MoZn2Al (space group P4/mmm) by r2SCAN → formation energy -0.11 eV/atom